compound  space group  method  average DOS within approximately ±0.4 eV of the Fermi level [states/eV per atom]
TaNb2ReS8  P-6m2  r2SCAN+D3(BJ)  0.610